DFT results

crystal	symmetry	system	theory	result
MnSiB	Cmcm, #63	NM calculation	PBE	average volume per atom 9.4 A^3/atom
alpha-HfSrSe3	-	-	r2SCAN+D3	enthalpy of formation -1.89 eV atom⁻¹
Al2PdMg	Fm-3m, #225	-	r2SCAN	enthalpy of formation -0.31 eV atom⁻¹
RbCr3S5	C2/m	-	r2SCAN	calculated density 3.79 g/cc; energy relative to the most stable decomposition products -15 meV atom⁻¹; cohesive energy Ec 4.07 eV atom⁻¹
ordered Na2.5Li0.5As	Pmma, #51	-	PBE	calculated density 2.37 g/cc; cohesive energy Ec 2.08 eV atom⁻¹
PbNaP2Se6	P21, #4	NM calculation	r2SCAN	computed band gap Eg 0.00 eV
MnNaF4	I41md, #109	-	HSE06	computed band gap Eg 4.37 eV
Na2CoO3	C2/m	-	r2SCAN+U	bulk modulus K 114 GPa